First-principles data

According to r²SCAN+D3(BJ), a sheet of HfTeHI (R3m) (2 layers) (remark: doubtful) has an electron affinity of 2.4 eV. At the r²SCAN level, a neutral missing gold atom (site 2 of 3) in NiAu5Cu6 (Cmmm) (36 atoms/cell) shows an average outward movement of the atoms coordinating the defect site of -0.081 angstrom and a maximum atomic displacement in the host lattice of 0.213 angstrom. At the r²SCAN+rVV10 level, molybdenum at the tungsten position in Bi2WO6 (bismuth tungstate) (Aea2) (1 of 4 replaced) shows a ΔE_sub of 0.9 eV. At the HISS level, MgZn2P2(11-20) surface (P-3m1) (thickness t = 3.9 Å) shows an ionization potential (IP) of 5.6 eV.